Simulation summary

| Compound | Symmetry | Method | Bulk modulus [GPa] |
|---|---|---|---|
| Sc5Rh4Si10 | P4/mbm | r2SCAN meta-GGA | 139 |